First-principles data

With HSE06 trap levels in a multiphonon trap-assisted tunnelling and Tsu-Esaki device model, we obtain for F (CN = 3) in HfO₂ (t = 3 nm) on a SiO₂ IL (tIL = 1.6 nm, dipole = −0.2 V) a log10 of the gate leakage in A/cm² of -4.65.
Calculations on Sr–O in Al5Ga31N36 with HSE06 multiphonon capture (equal parabolas, linear coupling) plus radiative capture yield a log10 of the hole capture coefficient of -6.44 cm³/s.
Calculations on cubic PdAsP (P2₁3) with r2SCAN yield a density of 6.92 g/cm³, an energy above competing phases of 47 meV/atom, a cohesive energy of 3.83 eV/atom and a states at Fermi level of 0.05 per eV per atom.
With r2SCAN+rVV10, we obtain for orthorhombic CaH₂ a net moment of 0.00 μB/atom.
With PBE, we obtain for orthorhombic CsPt₂ (Cmmm) a volume of 31.1 Å³/atom.
Calculations on hexagonal Nd₂MgN₂Se (P6₃/mmc) with r2SCAN yield an energy of formation of -1.45 eV/atom.
With PBE, we obtain for tetragonal ZrRh₂Te (P4/nmm) a density of 8.15 g/cm³, an energy above competing phases of 244 meV/atom, a cohesive energy of 5.50 eV/atom and a states at Fermi level of 0.88 per eV per atom.
Calculations on hexagonal CsRb₂BN₂ (P6₃/mmc) with r2SCAN+rVV10 yield a calculated band gap of 1.51 eV.
With r2SCAN+rVV10, we obtain for MgMo4B4 (Pmmn) an energy of formation of -0.45 eV/atom.
With HSE06, we obtain for trigonal Cd₂SF₂ (P3̄m1) a calculated band gap of 2.22 eV.
With counterpoise-corrected MP2/CBS with CCSD(T) correction for pairs and strains, we obtain for (HF)2(HCl)3 a binding per molecule of 15.8 kJ/mol.
With PBEsol, we obtain for Si: the Si(001) surface with 1 C, 1 O and 1 H added, structure 9ed982 an energy from the start of 0.07 eV.
With r2SCAN, we obtain for monoclinic Hf₂N₂IBr (P2₁/m) an electronic permittivity by r2SCAN of 5.59.
With RPBE, we obtain for Ru(0001) with a top layer of Pt₃Pd (temp. 60 °C, pressure 2000 Pa) a lowest exchange energy with the second layer of 1.11 eV, a barrier of O + H of 0.85 eV and a barrier of OH + H of 0.35 eV.
With PET-OMat, on slabs that it relaxed and DFT didn't, we obtain for H-LaBO₃ a mean surface energy of the equilibrium shape, from slabs that a learned potential alone relaxed of 0.49 J/m², a share of the equilibrium shape on its main form of face, from slabs that a learned potential alone relaxed of 67 %, a flatness of the equilibrium shape, from slabs that a learned potential alone relaxed of 1.43, an elongation of the equilibrium shape, from slabs that a learned potential alone relaxed of 1.03 and a sphericity of the equilibrium shape, from slabs that a learned potential alone relaxed of 0.78.
Calculations on rhombohedral CuMg₂O₂F (R3̄m) with DD-r2SCANH with spin-orbit coupling yield a calculated band gap of 3.96 eV.